Computed values

formula	symmetry	case	method	remark	result
nitrogen dangling bond (two silicon neighbors) with added fluorine close to the interface between Si₃N₄ and (001) silicon	-	4.4 Å deep in a-Si₃N₄, measured from interface 1	HISS	one site in one model; the site was built around H, so may be tight; a lower structure may be missing; not checked against measurements	passivation reaction energy (negative if exothermic) exchanging atoms with F2 molecules (Fermi level at mid-gap of Si) -0.98 eV; passivation reaction energy (negative if exothermic) from HF, releasing 1/2 H2 (Fermi level at mid-gap of Si) 2.06 eV
diffusion of the interstitial O along the coincidence interface of tetragonal MoSi2(110) with two sheets of graphene	-	matched at 4:13 surface cells, rotated by 13.9°, graphene strained by 2.1% and 1.8%	RPBE+D4	the same calculation in r2SCAN missed its lab check; an idealized interface	segregation energy from the same defect in bulk MoSi2 (negative if bound) -4.35 eV
TiAl₃	I4/mmm, tetragonal	vacancy-mediated ruthenium diffusion, starting from Ru_Al + V_Al, lowest-energy pair with Ru moved to the Ti site	RPBE on r2SCAN geometries	the same calculation in r2SCAN missed its lab check; an upper bound	activation energy of diffusion at a fixed vacancy concentration 0.74 eV
amorphous In-Ga-Zn oxide (In:Ga:Zn = 2:3:1)	-	Ga atom (neighbours O at 1.83, 1.86, 1.87 and 1.93 Å; nearest metal In at 2.90 Å), defect-free, quenched sample 3	r2SCAN ΔSCF	not checked against measurements; a learned potential made the glass	core-level Ga 2p binding-energy shift (relative to its element's mean in the defect-free film) -0.18 eV
one N₂ molecule on free-standing monolayer 1H-MoS₂, one-ring hole (three Mo plus three S columns)	-	chemisorbed	r2SCAN+rVV10	one such state, which may not be the lowest	distance of its centre of mass from the sheet's mid-plane 0.53 Å; lateral distance of its centre of mass from the defect's centre 1.03 Å; acute angle between the molecule's axis and the sheet's normal 86 degrees; Bader charge of the molecule -0.21 e; shortest distance from the molecule's N to the sheet's Mo 2.13 Å; N-N bond length in the molecule 1.112 Å
InN:Se (P6₃mc) with [Se] = 8.9×10²⁰ cm⁻³ (2.78% of N sites)	-	periodic charge-neutral doping, pristine r2SCAN lattice constants, SOC not included	TASK on r2SCAN geometries	not checked against measurements	Fermi level above the conduction band edge 1.525 eV
gas-phase dissociative electron attachment e⁻ + SiMe3(StBu) → SiMe2(StBu)⁻ + CH3	-	-	CCSD(T)//ωB97X-D3(BJ)	not checked against measurements	thermochemical threshold energy at 0 K 2.35 eV
amorphous indium zinc oxide with an atomic In:Zn ratio of 2:1	-	O atom (bonded to 2 In and 1 Zn; to 2 In and 2 Zn without the defect; 3.08 Å from the defect) at an O vacancy (charge +2; the missing O was bonded to 3 In and 1 Zn; nearest metals In at 2.3 Å, In at 2.3 Å, In at 2.6 Å, Zn at 2.7 Å and In at 3.3 Å)	r2SCAN	such values missed their lab check; a learned potential made the glass; includes a lasting rearrangement of the glass	quadrupole coupling C_Q of ¹⁷O 5.57 MHz; field-gradient asymmetry η 0.84
Ga-doped antipolar orthorhombic Pbca ZrO₂ with 12.5% Ga on the cation sites and 3.12% charge-compensating O vacancies on the O sites	-	epitaxial constraint: polar phase (001), biaxial strain -2%, orientation of lowest energy for this phase, 1 SQS, Zr₂₈Ga₄O₆₂	r2SCAN+rVV10	not checked against measurements	energy relative to the monoclinic film 25.6 meV per formula unit
zinc-blende ZnTe	-	interstitial lithium, using elemental reference phases for the atomic chemical potentials	HSE06	a lower state may be missing; not checked against measurements	formation energy with Fermi level in mid gap -0.39 eV; most stable charge with Fermi level in mid gap 1 e; formation energy with Fermi level at valence band top (charge +1) -1.55 eV
Ni(cyclo[C(CHCH3)CHCHCHCH])(EtCp) adsorbed on Ni/Si-terminated NiSi(111) precovered with 1.3 (EtCp) per nm²	-	cell cross-section 1.54 nm^2	r2SCAN+rVV10//rev-vdW-DF2	the same calculation in rev-vdW-DF2 missed its lab check on clean surfaces; an adsorbed state may be short-lived	change in adsorption energy from the clean surface (positive if weaker) 0.89 eV
clean Cu(111)	-	C atom (bonded to 2 H and 2 C; one of 2 alike) of intact adsorbed (1,3-cyclohexadiene)(methylcyclopentadienyl)iridium, at a coverage of 0.67/nm²	PBEsol ΔSCF on r2SCAN+rVV10 geometries	its lab check passed, but had no case like this; partly dissociated, with a bond stretched by over 18%; a charge-transfer final state, so the main line may lie higher	core-level C 1s binding energy (from the Fermi level, calibrated to one measured line) 285.10 eV
zinc-blende Si₀.₅Ge₀.₅	F-43m, cubic	niobium replacing silicon, an ordered alloy, charge 0, spin 1/2, about D2d symmetry, nucleus: Ge with 3 Si at 2.39 to 2.40 Å and 1 Nb at 2.54 Å, 2.54 Å from the atom with the most spin, mean of 4 alike	HSE06	the isotropic part lacks core polarization	principal ⁷³Ge hyperfine value (smallest in size) 14.4 MHz; principal ⁷³Ge hyperfine value (middle in size) 14.9 MHz; principal ⁷³Ge hyperfine value (largest in size) 17.3 MHz
Si₂H₆ adsorbed on Ir(111) precovered with 1.9 hfac per nm²	-	1.61 nm² cell, hfac: hexafluoroacetylacetonate	rev-vdW-DF2	an adsorbed state may be short-lived; only a state on top of the layer, and a chemisorbed one may have been missed; it may split as it lands	net Bader charge on the adsorbate 0.05 e; work function change on adsorption 0.01 eV; highest harmonic wavenumber of the adsorbate 2171 cm-1
amorphous InGaZnO_x (In/Ga/Zn molar ratio 5/1/6)	-	In atom (bonded to 6 O; 2.89 Å from the defect) at two interstitial H from a split H2 (charge 0; as one H on metal and a hydroxyl; the metals nearest to either H are Zn at 1.7 Å, Zn at 1.8 Å, In at 2.7 Å, Zn at 2.7 Å and Zn at 2.7 Å)	r2SCAN	such values missed their lab check, which had only other elements; a learned potential made the glass	quadrupole coupling C_Q of ¹¹⁵In -138 MHz; field-gradient asymmetry η 0.83
uncoated NiAl(110) substrate	-	ordered monolayer of the phosphonic acid C18H39O3P (R-PO(OH)2 → RPO3H* + ½ H2, R = octadecyl)	rev-vdW-DF2	this kind of calculation missed its lab check	packing density with the lowest energy per molecule (out of 3.46 and 4.33) 4.33 molecules/nm²